free-standing (001) slab of polar orthorhombic (Pca21) Hf₀.₅Zr₀.₅O₂ with 6 cation layers, polar axis c, Hf and Zr in alternate planes, with 2 × (F⁻ added on the positive face and O replaced by F on the negative face) per 26 Å² cell, faces named by its polarization as cut by one-shot HSE06 on r2SCAN+rVV10 orbitals and geometries (remark: not checked against measurements; the film left that phase as it relaxed, and what it became depends on the search) -> surface excess energy per unit area, averaged over the top and bottom surfaces and referenced to the crystal and free HF and H₂O at 0 K -0.293 J/m2, formation energy relative to bulk monoclinic P21/c and gas-phase HF and H₂O at 0 K -13.9 meV per cation
free-standing (001) slab of polar orthorhombic (Pca21) HfO₂ with 4 cation layers, polar axis c, bare, faces named by its polarization as cut by r2SCAN on r2SCAN+rVV10 geometries (remark: not checked against measurements; the film left that phase as it relaxed, and what it became depends on the search) -> slab energy in excess of the bulk crystal divided by the total area of both surfaces 1.633 J/m2, ΔE_tot w.r.t. the bulk P21/c phase 729.2 meV per cation, vacuum level difference between the polar faces (positive minus negative) 0.00 eV
substrate-free ZrO₂ film 4 cation layers thick, cut parallel to the (001) plane of the non-polar Pbcn crystal, indexed on a 5.0 × 5.6 × 5.2 Å cell, bare by HSE06 on r2SCAN+rVV10 geometries (remark: not checked against measurements; the Pbcn crystal isn't quite a minimum; the film left that phase as it relaxed, and what it became depends on the search) -> slab energy in excess of the bulk crystal divided by the total area of both surfaces 1.298 J/m2, ΔE_tot w.r.t. the bulk P21/c phase 683.9 meV per cation, size of the vacuum-level shift from one face to the other 0.00 eV